Computed values

According to r2SCAN, N1 Pd1 Ti2 (P6_3/mmc, #194) has a plasma energy in r2SCAN of 3.98 eV, a resistivity at 300 K of a square wire 8 nm wide in r2SCAN of 41.4 μΩ cm, a phonon-limited resistivity at 77 K by Ziman's formula in r2SCAN of 4.17 μΩ cm, a rise of the phonon-limited resistivity with temperature at 300 K in r2SCAN of 0.40 % per K, a Drude lifetime of the electrons at 300 K in r2SCAN of 8.9 fs and a ratio of the highest to the lowest resistivity by direction of 1.44.
At the r2SCAN level, C3 Mo2 Th2 (C2/m, #12) shows a plasma energy in r2SCAN of 2.54 eV, a resistivity at 300 K of a square wire 8 nm wide in r2SCAN of 81.1 μΩ cm, a phonon-limited resistivity at 77 K by Ziman's formula in r2SCAN of 4.74 μΩ cm, a rise of the phonon-limited resistivity with temperature at 300 K in r2SCAN of 0.436 % per K, a Drude lifetime of the electrons at 300 K in r2SCAN of 17.6 fs and a ratio of the highest to the lowest resistivity by direction in r2SCAN of 2.23.
According to r2SCAN, Be2 Pt1 Rh1 (Fm-3m, #225) has a plasma energy in r2SCAN of 7.42 eV, a resistivity at 300 K of a square wire 8 nm wide in r2SCAN of 14.1 μΩ cm, a phonon-limited resistivity at 77 K by Ziman's formula in r2SCAN of 0.28 μΩ cm, a rise of the phonon-limited resistivity with temperature at 300 K in r2SCAN of 0.43 % per K, a Drude lifetime of the electrons at 300 K in r2SCAN of 32.3 fs and a ratio of the highest to the lowest resistivity by direction in r2SCAN of 1.
At the r2SCAN level, anti-CdI2-type dititanium oxide (P-3m1, #164) shows a plasma energy in r2SCAN of 3.80 eV, a resistivity at 300 K of a square wire 8 nm wide in r2SCAN of 22.7 μΩ cm, a phonon-limited resistivity at 77 K by Ziman's formula in r2SCAN of 1.15 μΩ cm, a rise of the phonon-limited resistivity with temperature at 300 K in r2SCAN of 0.44 % per K, a Drude lifetime of the electrons at 300 K in r2SCAN of 17.4 fs and a ratio of the highest to the lowest resistivity by direction in r2SCAN of 2.23.
According to r2SCAN, delafossite platinum cobaltate has a plasma energy in r2SCAN of 4.81 eV, a resistivity at 300 K of a square wire 8 nm wide in r2SCAN of 8.1 μΩ cm, a phonon-limited resistivity at 77 K by Ziman's formula of 0.65 μΩ cm, a rise of the phonon-limited resistivity with temperature at 300 K in r2SCAN of 0.36 % per K, a Drude lifetime of the electrons at 300 K in r2SCAN of 55.8 fs and a ratio of the highest to the lowest resistivity by direction in r2SCAN of 1427.48.
At the r2SCAN level, Au2 Ca1 Si2 (I4/mmm, #139) shows a plasma energy in r2SCAN of 5.70 eV, a resistivity at 300 K of a square wire 8 nm wide in r2SCAN of 25.7 μΩ cm, a phonon-limited resistivity at 77 K by Ziman's formula in r2SCAN of 2.41 μΩ cm, a rise of the phonon-limited resistivity with temperature at 300 K in r2SCAN of 0.36 % per K, a Drude lifetime of the electrons at 300 K in r2SCAN of 11.2 fs and a ratio of the highest to the lowest resistivity by direction in r2SCAN of 1.55.
At the r2SCAN level, Ge1 In1 Pt5 (P4/mmm, #123) shows a plasma energy in r2SCAN of 4.66 eV, a resistivity at 300 K of a square wire 8 nm wide in r2SCAN of 32.0 μΩ cm, a phonon-limited resistivity at 77 K by Ziman's formula in r2SCAN of 3.24 μΩ cm, a rise of the phonon-limited resistivity with temperature at 300 K in r2SCAN of 0.35 % per K, a Drude lifetime of the electrons at 300 K of 14.3 fs and a ratio of the highest to the lowest resistivity by direction in r2SCAN of 1.08.
At the r2SCAN level, Al1 Ca2 P3 Pt7 (I-4m2, #119) shows a plasma energy in r2SCAN of 2.44 eV, a resistivity at 300 K of a square wire 8 nm wide in r2SCAN of 81.9 μΩ cm, a phonon-limited resistivity at 77 K by Ziman's formula in r2SCAN of 16.66 μΩ cm, a rise of the phonon-limited resistivity with temperature at 300 K in r2SCAN of 0.357 % per K, a Drude lifetime of the electrons at 300 K in r2SCAN of 9.5 fs and a ratio of the highest to the lowest resistivity by direction of 8.31.
According to r2SCAN, K1 P2 Rh2 (I4/mmm, #139) has a plasma energy in r2SCAN of 3.51 eV, a resistivity at 300 K of a square wire 8 nm wide in r2SCAN of 27.0 μΩ cm, a phonon-limited resistivity at 77 K by Ziman's formula in r2SCAN of 2.38 μΩ cm, a rise of the phonon-limited resistivity with temperature at 300 K in r2SCAN of 0.39 % per K, a Drude lifetime of the electrons at 300 K in r2SCAN of 20.0 fs and a ratio of the highest to the lowest resistivity by direction in r2SCAN of 20.77.
At the r2SCAN level, H2 Li2 Pd1 Pt1 (Cmmm, #65) shows a plasma energy in r2SCAN of 7.00 eV, a resistivity at 300 K of a square wire 8 nm wide in r2SCAN of 8.4 μΩ cm, a phonon-limited resistivity at 77 K by Ziman's formula in r2SCAN of 0.54 μΩ cm, a rise of the phonon-limited resistivity with temperature at 300 K in r2SCAN of 0.501 % per K, a Drude lifetime of the electrons at 300 K in r2SCAN of 23.1 fs and a ratio of the highest to the lowest resistivity by direction of 2.04.
According to r2SCAN, NiAs-type AlP (P63/mmc) has a plasma energy in r2SCAN of 3.10 eV, a resistivity at 300 K of a square wire 8 nm wide in r2SCAN of 47.7 μΩ cm, a phonon-limited resistivity at 77 K by Ziman's formula in r2SCAN of 3.23 μΩ cm, a rise of the phonon-limited resistivity with temperature at 300 K in r2SCAN of 0.40 % per K, a Drude lifetime of the electrons at 300 K in r2SCAN of 14.6 fs and a ratio of the highest to the lowest resistivity by direction of 1.80.
At the r2SCAN level, Ca1 Ge1 H1 Ni1 (P4/nmm, #129) shows a plasma energy in r2SCAN of 4.34 eV, a resistivity at 300 K of a square wire 8 nm wide in r2SCAN of 27.6 μΩ cm, a phonon-limited resistivity at 77 K by Ziman's formula of 4.94 μΩ cm, a rise of the phonon-limited resistivity with temperature at 300 K in r2SCAN of 0.36 % per K, a Drude lifetime of the electrons at 300 K in r2SCAN of 9.8 fs and a ratio of the highest to the lowest resistivity by direction in r2SCAN of 9.41.